Calculated properties

formula & case & functional & remark & vertical level above valence band of 4H-SiC (charge 0 to -1) [eV] & relaxation energy after the vertical transition (charge 0 to -1) [eV] & vertical level above valence band of 4H-SiC (charge -1 to 0) [eV] & relaxation energy after the vertical transition (charge -1 to 0) [eV] & mass-weighted displacement ΔQ between the charge states (0/-1) [amu^½ Å] \\
\hline
interstitial hydrogen close to the interface of nitridated SiO$_{2}$ on the polar faces of 4H-SiC & 1.2 Å into the amorphous SiO2 from interface 2, the C face, (000-1), of 4H-SiC against nitrided SiO2, bonded to 1 N at charge +1, bonded to 1 O at charge -1 & HSE06 & one site in one model; a metastable level; the H stays a proton, with its electrons on the stack's own atoms; this method missed its lab check & 2.78 & 0.93 & 0.83 & 1.03 & 2.5 \\